compound & symmetry & system & theory & remark & result \\
\hline
B2 TiRu & Pm-3m & Li substituting for Ti, 1 in 16 & DFT-r2SCAN & - & density of states N(E) averaged over approximately E_F ± 0.4 eV 0.302 states/eV per atom \\
trigonal Zr2TiS6 & P-3m1 & neutral Cu at an interstitial site, 36-site supercell, all Δμ = 0 relative to the elemental phases & rVV10 & - & E_form 0.18 eV \\
cubic Ra2TlTaO6(110) slab & Fm-3m & 6.0-Å-thick slab & PET-MAD-S 1.6 (machine-learned potential) & - & surface energy per unit area 1.06 J m-2 \\
tetragonal MgAu5As & P4/mmm & neutral vacant As site, 28-site supercell, all Δμ = 0 relative to the elemental phases & DFT-PBEsol & doubtful & E_form 0.37 eV \\
rhombohedral In3GaTe4(11-20) slab & R-3m & 4.3-Å-thick slab & DFT-HSE06 & - & ionization energy 5.58 eV \\
orthorhombic ZrTa5Mo6(001) slab & Immm & 13.6-Å-thick slab & BLYP & - & work function φ 3.85 eV \\
monoclinic Sc3Fe8Ga & Cm & Pt substitutional on Fe (site 1 of 4), site fraction 1/24 & DFT-HSE06 & doubtful: it includes the strain energy of another functional's geometry & substitution energy -2.27 eV \\
hexagonal Ni3GeTe2 & P6_3/mmc & - & rVV10 & - & lowest q = 0 optical phonon frequency ν_opt (minus sign if imaginary) 19.97 cm-1 \\
tetragonal Ba2Nb5O9 & P4/mmm & Gd substitutional on Ba, site fraction 1/4 & DFT-r2SCAN & - & density of states N(E) averaged over approximately E_F ± 0.4 eV 0.384 states/eV per atom; spin polarization P close to the Fermi level -39.91 %; total magnetization of the cell 6.841 μB; max. atomic spin moment m_s 6.866 μB \\
tetragonal RhGa4(001) slab & P-42_1c & 9.7-Å-thick slab & BLYP & doubtful: it includes the strain energy of another functional's geometry & surface energy per unit area 0.34 J m-2 \\
tetragonal Sc5Co4Cu(110) slab & P4/mmm & 8.7-Å-thick slab & DFT-PBEsol & - & surface energy per unit area 1.76 J m-2 \\
tetragonal zircon bismuth vanadium tetraoxide & I4_1/amd & W substitutional on vanadium, site fraction 1/6 & PBEsol+U & - & total magnetization of the cell 1.002 μB; max. atomic spin moment m_s 0.498 μB \\
tetragonal La2Ni3IrGe4 & P4mm & neutral Ge on the Ni site (5-fold site), 30-atom simulation cell & DFT-r2SCAN & - & density of states N(E) averaged over approximately E_F ± 0.4 eV 0.598 states/eV per atom \\
orthorhombic SrSn2Te3 & Pmc2_1 & - & optB86b-vdW & - & theoretical widest DOS gap near the Fermi level E_F 0.509 eV; theoretical gap between the highest occupied and lowest unoccupied levels 0.509 eV \\
cubic LiSr4B3N6 & Im-3m & - & DFT-HSE06 & - & formation energy from the elements -1.16 eV atom⁻¹ \\
hexagonal Y3AuZn2Ga3 & P-62m & - & BEEF-vdW & - & cell volume per atom 20.6 A^3/atom \\
monoclinic Pb5SSe3Te & Cm & neutral Pb on the Se site (site 1 of 3), 30-site supercell, all Δμ = 0 relative to the elemental phases & DFT-r2SCAN & doubtful & E_form 2.78 eV \\
trigonal MgCd2HgTe4(11-20) slab & P3m1 & 9.2-Å-thick slab & DFT-r2SCAN & - & conduction band minimum below the vacuum level 3.80 eV \\
tetragonal Co8Al & I4/mmm & - & EAM (force field) & - & bulk modulus B 153 GPa \\
tetragonal Sr2IrCuO6 & I4/m & - & DFT (LDA) & not the ground state & density of states N(E) averaged over approximately E_F ± 0.2 eV 0.945 states/eV per atom; spin polarization P close to the Fermi level 8.21 %; max. atomic spin moment m_s 0.550 μB \\
orthorhombic Ba3SnO & Imma & neutral vacant Ba site (13-fold site), 30-atom simulation cell & DFT-HSE06 & - & theoretical gap between the highest occupied and lowest unoccupied levels 0.000 eV \\
Ta5S8 & - & W substitutional on Ta (site 1 of 3) in a sheet, site fraction 1/10 & SevenNet-0 (machine-learned potential) & - & substitution energy 1.14 eV \\
Ti2VSi2 & P4/mbm & - & PET-MAD-S 1.6 (machine-learned potential) & - & formation energy from the elements -0.76 eV atom⁻¹ \\
monoclinic Ca8Mg2Rh & C2/m & - & DFT-HSE06 & - & density of states N(E) averaged over approximately E_F ± 0.4 eV 0.740 states/eV per atom \\